Computed values

MS-PBEl gives ScCs₂I₅ (#123) (under uniaxial strain of +1.5% in the [001] direction) an electron band mass of 3.26 m₀.